## amorphous InGaZnO₄ with a low mass density of 4.75 g cm⁻³, Ga atom (bonded to 4 O; 3.85 Å from the defect) at an O vacancy (charge +2; the missing O was bonded to 2 In and 1 Ga; nearest metals In at 2.1 Å, In at 2.3 Å, Ga at 2.7 Å, Ga at 3.3 Å and Ga at 3.9 Å)
HSE06 on r2SCAN geometries results
remark: such values missed their lab check; a learned potential made the glass
quadrupole interaction constant C_Q of the ⁷¹Ga nucleus: -28.4 MHz